Calculated properties

crystal	case	functional	remark	result
amorphous InGaZnO4 (cooled at 270 K/ps)	O atom (bonded to 2 In and 1 Ga; to 2 In, 1 Ga and 1 Zn without the defect; 3.06 Å from the defect) at an O vacancy (charge +2; the missing O was bonded to 1 In, 1 Ga and 1 Zn; nearest metals In at 2.6 Å, Zn at 2.7 Å, Zn at 2.8 Å, Ga at 2.9 Å and In at 3.1 Å)	r²SCAN	such values missed their lab check; a learned potential made the glass; includes a lasting rearrangement of the glass	¹⁷O quadrupole coupling constant (C_Q) 4.83 MHz; quadrupolar asymmetry parameter η_Q 0.12
amorphous In-Zn-O with In:Zn = 1:2	O atom (bonded to 1 In and 3 Zn; 3.40 Å from the defect) at interstitial H (charge +1; as a hydroxyl; nearest metals Zn at 2.4 Å, Zn at 2.6 Å, Zn at 2.6 Å, Zn at 2.6 Å and Zn at 2.7 Å)	HSE06 on r2SCAN geometries	such values missed their lab check; a learned potential made the glass; the structure isn't a minimum in HSE06	¹⁷O quadrupole coupling constant (C_Q) -3.61 MHz
amorphous In-Ga-O with In:Ga = 2:1	O atom (neighbours Ga at 1.91 Å (which has 5 O), In at 2.23 Å (6 O), In at 2.47 Å (6 O), In at 2.50 Å (6 O), In at 2.52 Å (5 O); 2.79 Å from the defect) at interstitial H (charge -1; as H on metal; nearest metals In at 1.8 Å, In at 2.2 Å, Ga at 2.3 Å, In at 2.6 Å and Ga at 3.5 Å)	LAK on r2SCAN geometries	such values missed their lab check; a learned potential made the glass; usually not the lowest form at this charge	¹⁷O quadrupole coupling constant (C_Q) -3.15 MHz; quadrupolar asymmetry parameter η_Q 0.86
amorphous indium gallium zinc oxide with an atomic ratio of In:Ga:Zn = 1:3:6	O atom (bonded to 1 In, 2 Ga and 1 Zn; 2.91 Å from the defect) at an O vacancy (charge +2; the missing O was bonded to 1 In and 2 Zn; nearest metals In at 2.1 Å, Zn at 2.3 Å, Zn at 3.0 Å, Ga at 3.3 Å and Zn at 3.4 Å)	r²SCAN	such values missed their lab check; a learned potential made the glass	¹⁷O quadrupole coupling constant (C_Q) 2.11 MHz; quadrupolar asymmetry parameter η_Q 0.56
amorphous In-Ga-O with In:Ga = 1:5	O atom (bonded to 3 Ga; 3.24 Å from the defect) at interstitial H (charge +1; as a hydroxyl; nearest metals Ga at 2.4 Å, Ga at 2.6 Å, In at 2.7 Å, Ga at 2.9 Å and Ga at 3.6 Å)	r²SCAN	such values missed their lab check; a learned potential made the glass	¹⁷O quadrupole coupling constant (C_Q) 4.47 MHz; quadrupolar asymmetry parameter η_Q 0.73
amorphous Ga-Zn-O with Ga:Zn = 1:1	O atom (bonded to 1 Ga and 3 Zn; 2.90 Å from the defect) at interstitial H (charge -1; as H on metal; nearest metals Ga at 1.6 Å, Ga at 2.2 Å, Ga at 3.0 Å, Zn at 3.1 Å and Zn at 3.3 Å)	r²SCAN	such values missed their lab check; a learned potential made the glass; usually not the lowest form at this charge	¹⁷O quadrupole coupling constant (C_Q) 2.71 MHz; quadrupolar asymmetry parameter η_Q 0.81
Ga2O3 in the amorphous state	O atom (bonded to 3 Ga at 1.83 to 1.95 Å) (the higher in coupling of 2 such), defect-free quenched configuration #1	r2SCAN with semicore states	such values missed their lab check; a learned potential made the glass	¹⁷O quadrupole coupling constant (C_Q) 4.42 MHz
amorphous In-Ga-O with In:Ga = 3:1	O atom (bonded to 4 In at 2.08 to 2.29 Å), defect-free quenched configuration #1	LAK on r2SCAN geometries	such values missed their lab check; a learned potential made the glass	¹⁷O quadrupole coupling constant (C_Q) 2.08 MHz
amorphous indium gallium zinc oxide with an atomic ratio of In:Ga:Zn = 2:1:1	O atom (bonded to 1 In, 1 Ga and 1 Zn; 3.11 Å from the defect) at interstitial H (charge -1; as H on metal; nearest metals In at 1.8 Å, In at 2.3 Å, Zn at 2.4 Å, Zn at 3.0 Å and Zn at 3.1 Å)	r²SCAN	such values missed their lab check; a learned potential made the glass; usually not the lowest form at this charge	¹⁷O quadrupole coupling constant (C_Q) 4.73 MHz; quadrupolar asymmetry parameter η_Q 0.38
amorphous indium gallium zinc oxide with an atomic ratio of In:Ga:Zn = 1:2:1	O atom (bonded to 3 Ga; 1.87 Å from the defect) at interstitial H (charge +1; as a hydroxyl; nearest metals Ga at 2.4 Å, Ga at 2.4 Å, Ga at 2.7 Å, Ga at 2.8 Å and Ga at 3.2 Å)	LAK on r2SCAN geometries	such values missed their lab check; a learned potential made the glass; includes a lasting rearrangement of the glass; the sign means little, as η is near 1	¹⁷O quadrupole coupling constant (C_Q) -4.53 MHz
amorphous In-Ga-Zn oxide (In:Ga:Zn = 1:1:2)	O atom (bonded to 2 In and 2 Zn; 3.99 Å from the defect) at interstitial H (charge +1; as a hydroxyl; nearest metals Ga at 2.4 Å, Zn at 2.5 Å, Ga at 3.2 Å, In at 3.3 Å and In at 3.6 Å)	LAK on r2SCAN geometries	such values missed their lab check; a learned potential made the glass	¹⁷O quadrupole coupling constant (C_Q) 2.02 MHz
amorphous indium gallium zinc oxide with an atomic ratio of In:Ga:Zn = 1:4:1	O atom (bonded to 3 Ga; 2.76 Å from the defect) at an O vacancy holding one H (charge +1; as H on metal; the missing O was bonded to 1 In and 2 Ga; nearest metals Ga at 1.7 Å, Ga at 1.9 Å, In at 2.2 Å, Ga at 3.4 Å and In at 3.4 Å)	r²SCAN	such values missed their lab check; a learned potential made the glass	¹⁷O quadrupole coupling constant (C_Q) 5.76 MHz; quadrupolar asymmetry parameter η_Q 0.31
amorphous In-Zn-O with In:Zn = 2:1	O atom (bonded to 2 In and 1 Zn; 3.34 Å from the defect) at an O vacancy holding two H (charge +2; as one H on metal and a hydroxyl; the missing O was bonded to 4 In; nearest metals In at 2.1 Å, In at 2.2 Å, In at 2.7 Å, In at 3.1 Å and In at 3.5 Å)	LAK on r2SCAN geometries	such values missed their lab check; a learned potential made the glass	¹⁷O quadrupole coupling constant (C_Q) 4.79 MHz
amorphous In-Zn-O with In:Zn = 1:5	O atom (bonded to 4 Zn; 3.23 Å from the defect) at interstitial H (charge -1; as H on metal; nearest metals Zn at 1.6 Å, Zn at 1.7 Å, Zn at 2.7 Å, Zn at 2.7 Å and Zn at 2.8 Å)	LAK on r2SCAN geometries	such values missed their lab check; a learned potential made the glass; usually not the lowest form at this charge; the sign means little, as η is near 1	¹⁷O quadrupole coupling constant (C_Q) 2.15 MHz
amorphous indium gallium zinc oxide with an atomic ratio of In:Ga:Zn = 1:3:2	O atom (bonded to 1 In, 1 Ga and 2 Zn at 1.84 to 2.19 Å), defect-free quenched configuration #2	r²SCAN	such values missed their lab check; a learned potential made the glass	¹⁷O quadrupole coupling constant (C_Q) -2.80 MHz; quadrupolar asymmetry parameter η_Q 0.89
amorphous In-Zn-O with In:Zn = 1:1	O atom (bonded to 1 In and 3 Zn; 2.82 Å from the defect) at interstitial H (charge -1; as H on metal; nearest metals Zn at 1.7 Å, Zn at 1.8 Å, In at 2.2 Å, Zn at 3.3 Å and Zn at 3.3 Å)	HSE06 on r2SCAN geometries	such values missed their lab check; a learned potential made the glass; usually not the lowest form at this charge; includes a lasting rearrangement of the glass	¹⁷O quadrupole coupling constant (C_Q) 1.94 MHz